Calculated properties

r²SCAN predicts that La2Au3ZnIn4 [P-4m2] has a real part of the relative permittivity at 633 nm of -5.0 and an imaginary part of the dielectric function at 633 nm of 17.

r²SCAN predicts that Ti$_{2}$Nb$_{3}$Sn$_{2}$ [C2/m] has a real part of the relative permittivity at 633 nm of 2.4 and an imaginary part of the dielectric function at 633 nm of 25.

r²SCAN predicts that Fe7Rh [Im-3m] has a real part of the relative permittivity at 633 nm of 0.43 and an imaginary part of the dielectric function at 633 nm of 21.

r²SCAN gives TmPtGa [Pnma] a real part of the relative permittivity at 633 nm of -1.4 and an imaginary part of the dielectric function at 633 nm of 11.

r²SCAN gives La2Pd3ZnP4 [P-4m2] a real part of the relative permittivity at 633 nm of 6.2 and an imaginary part of the dielectric function at 633 nm of 13.

r²SCAN gives Sc2Cu5Zn12 [R-3m] a real part of the relative permittivity at 633 nm of -8.7 and an imaginary part of the dielectric function at 633 nm of 12.

r²SCAN gives ScHf$_{5}$ [P$\bar{6}$2m] a real part of the relative permittivity at 633 nm of 7.4 and an imaginary part of the dielectric function at 633 nm of 21.

r²SCAN predicts that AgBiO(AsO$_{4}$) [C2/c] has a real part of the relative permittivity at 633 nm of 2.7 and an imaginary part of the dielectric function at 633 nm of 1.2.

r²SCAN predicts that La$_{2}$MgCu [P4/mmm] has a real part of the relative permittivity at 633 nm of -6.9 and an imaginary part of the dielectric function at 633 nm of 18.

r²SCAN predicts that AgAl$_{3}$ [P$\bar{1}$] has a real part of the relative permittivity at 633 nm of -25 and an imaginary part of the dielectric function at 633 nm of 24.

r²SCAN predicts that fcc Pr [Fm-3m] has a real part of the relative permittivity at 633 nm of -9.9 and an imaginary part of the dielectric function at 633 nm of 17.

r²SCAN predicts that Pt2SnSi [Pmmn] has a real part of the relative permittivity at 633 nm of -8.4 and an imaginary part of the dielectric function at 633 nm of 16.

r²SCAN gives Os3Sn7 [Im-3m] a real part of the relative permittivity at 633 nm of 8.0 and an imaginary part of the dielectric function at 633 nm of 8.6.

r²SCAN gives Ti3N2S [P63/mmc] a real part of the relative permittivity at 633 nm of -17 and an imaginary part of the dielectric function at 633 nm of 12.

r²SCAN predicts that BaRhAl11 [C2/m] has a real part of the relative permittivity at 633 nm of -19 and an imaginary part of the dielectric function at 633 nm of 30.

r²SCAN gives ScCu$_{2}$Zn [Fm$\bar{3}$m] a real part of the relative permittivity at 633 nm of -10 and an imaginary part of the dielectric function at 633 nm of 8.3.

r2SCAN+rVV10 predicts that Am$_{2}$Bi [I4/mmm] has a real part of the relative permittivity at 633 nm of 6.3 and an imaginary part of the dielectric function at 633 nm of 8.4.

r²SCAN predicts that Mg$_{2}$Ni$_{6}$C [Fm$\bar{3}$m] has a real part of the relative permittivity at 633 nm of -5.8 and an imaginary part of the dielectric function at 633 nm of 13.

r²SCAN predicts that TiIrIn [C2/m] has a real part of the relative permittivity at 633 nm of 2.3 and an imaginary part of the dielectric function at 633 nm of 19.

r²SCAN gives Zr2Co3Cu [P63/mmc] a real part of the relative permittivity at 633 nm of -7.0 and an imaginary part of the dielectric function at 633 nm of 30.

r²SCAN predicts that ScAgAuGa [F$\bar{4}$3m] has a real part of the relative permittivity at 633 nm of -15 and an imaginary part of the dielectric function at 633 nm of 19.

r2SCAN+rVV10 predicts that AgPd2Te4 [P2/m] has a real part of the relative permittivity at 633 nm of -9.8 and an imaginary part of the dielectric function at 633 nm of 21.

r2SCAN+rVV10 gives Ba2Au2Bi3 [C2/m] a real part of the relative permittivity at 633 nm of -2.9 and an imaginary part of the dielectric function at 633 nm of 19.

r²SCAN gives BaRh [Cmcm] a real part of the relative permittivity at 633 nm of 6.7 and an imaginary part of the dielectric function at 633 nm of 18.